Crystal & Symmetry & Theory & Mean distance from Cs to its 13 nearest neighbours [Å] & Mean distance from Tl to its 13 nearest neighbours [Å] \\
\hline
monoclinic Cs3TlK4S4 & Pm & r2SCAN & 3.836 & 3.795 \\